DFT results

r2SCAN+rVV10 shifted to the HSE06 gap predicts that triclinic C19H15FeNO3 in P-1 has a refractive index at long wavelengths of 1.87, an electronic permittivity of 3.50, a refractive index at 589 nm of 1.95, a birefringence at long wavelengths of 0.302, a birefringence at 589 nm of 0.375 and an onset of direct absorption at 1 per μm of 2.72 eV.
r²SCAN gives tetragonal Au2 Mg1 Pd6 in P42/mnm a calculated band gap of 0.00 eV.